crystal	symmetry	method	avg. Im ε$_{inter}$ for λ from 800 to 2500 nm
VCrB	Cmcm	r2SCAN meta-GGA	34